DFT results

We ran DFT (PBEsol) on TiCoGe (#62) and found that its DOS near EF (about ±0.4 eV) is 0.767 states/eV per atom.
We ran WC on a (110) slab of CaMgY2 (#123) (5.3 Å slab) and found that its theoretical VBM–CBM gap is 0.0 eV.
When a (100) slab of NbNi8 (#139) (11.2 Å slab) is calculated with HSE06 hybrid DFT, the DOS near EF (about ±0.2 eV) is 0.237 states/eV per atom, the DOS spin polarization near EF is 19.32 % and the maximum local spin moment is 0.938 μ_B.
When a neutral P-site vacancy (VP) in Ru3P2 (#164) (30-atom supercell) is calculated with r2SCAN meta-GGA, the average displacement of first-nearest-neighbor atoms away from the defect site is -0.132 Å and the greatest distance moved by any host atom is 0.568 Å.
We ran HSE06 hybrid DFT on Co3Ni3Cu (#176) and found that its theoretical VBM–CBM gap is 0.0 eV.
We ran r2SCAN+SOC on an Y atom occupying a Sc lattice site (YSc) in Sc2RhGa8 (#65) (1 of 6 replaced) and found that its DOS near EF (about ±0.4 eV) is 0.305 states/eV per atom.
When Zn substituting for Cd in Cs3CdBr5 (I4/mcm) (1 in 4) is calculated with HSE06 hybrid DFT, the theoretical maximum bandgap in the neighbourhood of the Fermi energy is 4.425 eV and the theoretical ε(lowest unoccupied) − ε(highest occupied) is 4.425 eV.
When FePdNi2Pt (#1) is calculated with PET-OMat-S (machine-learned potential), the E_f is -0.1 eV per atom.
We ran HISS on a (100) slab of MgLaNO (#29) (5.7 Å slab) and found that its electron affinity is 1.4 eV.
When a (100) slab of TaB2 (#141) (7.9 Å slab) is calculated with HSE06 hybrid DFT, the theoretical VBM–CBM gap is 0.0 eV. Measurements on bulk TaB2 (phase not stated) find a band gap of 0 eV (metallic, no gap).
When a (100) slab of NaLiZnO2 (#12) (5.3 Å slab) is calculated with SCAN+rVV10, the ionization potential (IP) is 4.1 eV.
We ran r2SCAN+SOC on the (11-20) surface of Ag3Cu4 (R-3m) (5.5 Å film) and found that its theoretical VBM–CBM gap is 0.0 eV.
We ran DFT (PBEsol) on the (110) surface of CoPt2 (I41/amd) (8.0 Å film) and found that its ⟨dNN⟩ is 2.543 Å, its z_max − z_min of the slab's atomic positions is 6.538 Å and its minimum nearest-neighbour distance is 2.470 Å.
When a (100) slab of Ag2CdSiS4 (#121) (11.0 Å slab) is calculated with HSE06 hybrid DFT, the γ_surf is 0.6 J m-2.
When MgIr2 (P63/mmc) is calculated with optPBE-vdW, the DOS near EF (about ±0.4 eV) is 0.735 states/eV per atom.
We ran HISS on Ba2AuIn3Al4 (#115) and found that its DOS near EF (about ±0.4 eV) is 0.296 states/eV per atom.